Simulation summary

compound & symmetry & case & functional & remark & result \\
\hline
AlB2-type MgB$_2$ & P6/mmm, #191 & Bi at the Mg position ($\mathrm{Bi_{Mg}}$), with 12.5% bismuth & r2SCAN & - & D(E) averaged from about 0.4 eV below to about 0.4 eV above E$_F$ 0.201 states/eV per atom \\
Ni$_4$AuIn & F$\bar{4}$3m, #216 & Hg at the Au position ($\mathrm{Hg_{Au}}$), 1-in-4 replacement & HSE06 & not the ground state; doubtful & D(E) averaged from about 0.4 eV below to about 0.4 eV above E$_F$ 0.647 states/eV per atom \\
La$_4$Bi$_2$AsN$_2$ & C2/m, #12 & In at the Bi position ($\mathrm{In_{Bi}}$), 1-in-6 replacement & HSE06 & - & D(E) averaged from about 0.4 eV below to about 0.4 eV above E$_F$ 0.166 states/eV per atom \\
Mo$_2$NiAl$_5$ & P4/mmm, #123 & - & HSE12 & - & D(E) averaged from about 0.4 eV below to about 0.4 eV above E$_F$ 0.297 states/eV per atom \\
BaYB$_{12}$ & P4/mmm, #123 & Ga at the B position ($\mathrm{Ga_{B}}$) (site 1 of 3), 1-in-24 replacement & r2SCAN & - & D(E) averaged from about 0.4 eV below to about 0.4 eV above E$_F$ 0.073 states/eV per atom \\
PtNiCuRu & Imm2 & - & rVV10 & doubtful & D(E) averaged from about 0.4 eV below to about 0.4 eV above E$_F$ 1.366 states/eV per atom \\
TiCo$_2$Al$_3$ & P4/mmm, #123 & - & r2SCAN & - & D(E) averaged from about 0.4 eV below to about 0.4 eV above E$_F$ 0.542 states/eV per atom \\
L12 PtNi$_3$ & - & Au at the Ni position ($\mathrm{Au_{Ni}}$), 1-in-24 replacement & PBEsol & - & D(E) averaged from about 0.4 eV below to about 0.4 eV above E$_F$ 1.505 states/eV per atom; spin polarization P close to the Fermi level -49.17 %; total magnetization of the cell 17.49 μB; max. atomic spin moment m$_s$ 0.703 μB \\
Zr$_3$Ni$_8$Al & Cm, #8 & - & HSE06 & - & D(E) averaged from about 0.4 eV below to about 0.4 eV above E$_F$ 0.496 states/eV per atom \\
Hf$_3$ZrMn$_2$ & P4/mmm, #123 & neutral Hf self-interstitial ($\mathrm{Hf_{i}}$), calculated in a cell of 24 atoms & r2SCAN & - & D(E) averaged from about 0.4 eV below to about 0.4 eV above E$_F$ 0.941 states/eV per atom \\
Ti$_4$CoBi$_2$ & C2/c, #15 & - & HISS & - & D(E) averaged from about 0.4 eV below to about 0.4 eV above E$_F$ 0.538 states/eV per atom \\
PdIn & Pm$\bar{3}$m, #221 & Si at the In position ($\mathrm{Si_{In}}$), 1-in-16 replacement & r2SCAN & - & D(E) averaged from about 0.4 eV below to about 0.4 eV above E$_F$ 0.326 states/eV per atom \\